| crystal | case | theory | rise of the SiH (at 83.75 fs) [Å] | rise of the SiH (at 103.76 fs) [Å] |
|---|---|---|---|---|
| 4H-SiC(0001), with one H on each top Si atom | recoil ejection of SiH from the surface, kick 25° from the outward normal at a random open azimuth to the group SiH as a whole, which has 3 Si-C bonds to the surface and whose Si lies 1.49 Å below the highest atom, 0.98 nm² cell at 0 K, one trajectory after a recoil of 14.91 eV | r²SCAN molecular dynamics | 3.52 | 4.00 |